DFT results

| formula | symmetry | case | functional | remark | result | experiment |
|---|---|---|---|---|---|---|
| rhombohedral Ca2Pd3In | R-3m, #166 | - | rVV10 | - | density of states within about 0.2 eV of the Fermi energy 0.454 states/eV per atom | - |
| hexagonal LaAg3Al2 | P6/mmm, #191 | - | GGA-PBEsol | - | calculated Eg 0.00 eV | - |
| CrMoAu10 | C2/m | - | r2SCAN meta-GGA | - | volume 17.3 Å^3/atom | - |
| Ba3La4S9 | R3 | - | r2SCAN meta-GGA | - | CBM effective mass 1.35 m_0 | - |
| tetragonal Sc4AuGa3 | P4/mmm, #123 | - | r2SCAN meta-GGA | - | density of states within about 0.2 eV of the Fermi energy 0.584 states/eV per atom | - |
| monoclinic In4Te3S | Pm, #6 | - | r2SCAN meta-GGA | doubtful: it relaxed to a cell whose proportions differ from the given one's by over 8% | compression modulus 21 GPa | - |
| tetragonal CuTlSe2 | I-42d, #122 | - | r2SCAN meta-GGA | - | ρ 6.878 g/cm³; mean distance to the closest neighbouring atom 2.488 Å; lattice parameter a 5.891 Å; c 11.85 Å; average distance d_avg from Tl to the 4 nearest atoms 2.721 Å | density = 7.11 g/cm³ (chalcopyrite, L.T.), a = 5.844, c = 11.65 Å (chalcopyrite, 298 K, low-temperature form) |
| trigonal SrMn2P2 | P-3m1, #164 | - | HSE06 hybrid DFT | doubtful: it relaxed to a cell whose proportions differ from the given one's by over 8%; without LO-TO splitting | highest optical phonon frequency at Γ 278 cm-1 | - |
| tetragonal Sr2CoAuN | P4/mmm, #123 | - | r2SCAN-L | - | volume 20.8 Å^3/atom | - |
| orthorhombic Cu5Ga | Cmmm, #65 | - | HSE06 hybrid DFT | - | calculated Eg 0.00 eV | - |
| Cs3KAuCl3 | P4/mmm | - | GGA-PBEsol | - | CBM effective mass 0.82 m_0 | - |
| monoclinic GaB3As3Sb | Cm, #8 | - | HSE06 hybrid DFT | - | ΔEf 0.15 eV/atom | - |
| C40 VSi2 | P6222 | - | HSE06 hybrid DFT | - | density of states within about 0.2 eV of the Fermi energy 0.372 states/eV per atom | - |
| trigonal TiSnTaSe6 | P3m1, #156 | -2% biaxial strain parallel to (10-10) | BEEF-vdW | - | density of states within about 0.2 eV of the Fermi energy 0.364 states/eV per atom; E(ε) − E(0) 3.724 meV per atom; mean in-plane stress σ∥ (positive = tensile) -1.155 GPa | - |
| Ni2PdSn | I4/mmm | on the lattice of Ni2AuSn | SCAN | - | density of states within about 0.4 eV of the Fermi energy 0.790 states/eV per atom | - |
| monoclinic BaTiNb2O8 | C2/m, #12 | - | HSE06 hybrid DFT | - | mean Nb-site bond distance (CN = 4) 1.838 Å | - |
| CuPdAu7 | P312 | - | r2SCAN meta-GGA | - | density of states within about 0.4 eV of the Fermi energy 0.294 states/eV per atom; maximum zone-centre phonon frequency ω_max of the modelled cell 169.3 cm-1; mixing energy relative to Pd2Au7 and Cu2Au7 in the P-31m structure -6.259 meV per atom | - |
| tetragonal NbRh2Cu | P4/mmm, #123 | lattice parameters set to ZrRh2Cu values | PBEsol+SOC | - | density of states within about 0.2 eV of the Fermi energy 0.279 states/eV per atom; average band velocity magnitude at EF 4.504 10⁵ m/s | - |
| VSe2 | Pnma | - | GGA-PBEsol | - | volume 17.2 Å^3/atom | - |
| trigonal Cu2ZrP2 | P-3m1, #164 | uniaxial [0001] strain of +3% | PET-OMat-S (machine-learned potential) | - | E(ε) − E(0) 6.092 meV per atom; uniaxial stress (tension positive) 4.177 GPa | - |
| trigonal KHf2N3 | P-3m1, #164 | - | HSE06 hybrid DFT | - | calculated Eg 2.80 eV | - |
| HfAlS | P4/nmm | - | r2SCAN meta-GGA | - | ρ 7.373 g/cm³; mean distance to the closest neighbouring atom 2.616 Å; lattice parameter a 3.580 Å; c 8.347 Å; mean Al-site bond distance (CN = 4) 2.532 Å | - |
| tetragonal Mg2TiGa | P4/mmm, #123 | - | GGA-PBEsol | - | volume 17.5 Å^3/atom | - |
| monoclinic Sc6InBi2S3 | C2/m, #12 | - | r2SCAN+rVV10 | - | density of states within about 0.4 eV of the Fermi energy 0.599 states/eV per atom | - |
| BaAuGaGe2 | I-4m2 | - | r2SCAN meta-GGA | - | ΔEf -0.48 eV/atom | - |
| tetragonal AgCu2GaO4 | I-42m, #121 | - | vdW-DF-cx | doubtful: it relaxed to a cell whose proportions differ from the given one's by over 8% | ΔEf -0.87 eV/atom | - |
| tetragonal FrNa2AsS4 | I-42m, #121 | (100) in-plane biaxial strain of +2.25%, no out-of-plane cell relaxation | SCAN | - | E(ε) − E(0) 4.229 meV per atom; mean in-plane stress σ∥ (positive = tensile) 1.016 GPa | - |
| orthorhombic titanium monoboride | Cmcm, #63 | - | PBEsol+DMFT | - | maximum long-time d-shell magnetic moment in the paramagnetic phase 0.079 μ_B; maximum short-time (τ = 0) d-shell moment 1.574 μ_B; quasi-particle mass in units of the bare band mass 1.139 | - |
| hexagonal titanium monoselenide | P63/mmc, #194 | uniaxial [0001] strain of +0.5% | DFT-LDA | without LO-TO splitting | highest optical phonon frequency at Γ 279 cm-1 | - |
| Sr2HgGe | Fm-3m | - | GGA-PBEsol | - | Hill shear modulus 25.50 GPa; E_Hill 62.51 GPa; C11 68.70 GPa; C12 22.66 GPa; C44 27.30 GPa; Voigt-Reuss-Hill Poisson ratio ν_VRH 0.226 | - |
| orthorhombic YRhPtAu | Pmmm, #47 | - | HSE06 hybrid DFT | without LO-TO splitting | highest optical phonon frequency at Γ 192 cm-1 | - |
| IrSi2 | Cmce | - | PET-OMat-S (machine-learned potential) | - | ΔEf -0.46 eV/atom | - |